Crystal; Symmetry; System; Functional; Remark; CBM depth below vacuum [eV]
ZrSe2I2; -; freestanding sheet; HSE12s; -; 4.27
chalcopyrite GaAs0.5Sb0.5(110) surface; -; 4.2 Å film; HSE06; -; 3.54
VAlF5(001) surface; Immm; 7.6 Å film; r2SCAN+D3(BJ)-ATM; -; 4.46
KNaNbOF5(100) surface; P4/nmm; 8.9 Å film; r²SCAN; -; 3.76
SrHfP2(11-20) surface; R3m; 11.5 Å film; HISS; -; 3.15
gamma-palladous chloride; -; freestanding sheet, 1 layer; r2SCAN+rVV10; -; 5.49
Cs2HgSnTe4(100) surface; I-42m; 13.5 Å film; PBEsol; -; 4.12
Ba3IrO6; C2/m; (010) surface, 12.0 Å film; HISS; not the ground state; 3.12
Ge2PtSe2Te2; C2/m; freestanding sheet, 2 layers; r2SCAN+D3(BJ); -; 4.88
calcium zinc oxysulfide(11-20) surface; P63mc; 5.6 Å film; r2SCAN+D3(BJ)-ATM; -; 2.24
Hf2PtSe4Te2; -; neutral Te-on-Se antisite (site 2 of 4) in a sheet, 27-atom cell; PBEsol; -; 4.45
In3Al2As4Sb(010) surface; Imm2; 8.5 Å film; HISS; -; 3.83
BaCaAu2As2(11-20) surface; P-3m1; 6.7 Å film; HSE06; -; 3.75
AgCd2GaO4(100) surface; I-42m; 10.2 Å film; PBEsol; -; 6.43
ordered In1.5Al0.5O3(11-20) surface; P-6m2; 6.8 Å film; LDA; -; 5.32
K2NiF6; Fm-3m; (111) surface, 14.0 Å film; v2-sregTM; -; 5.51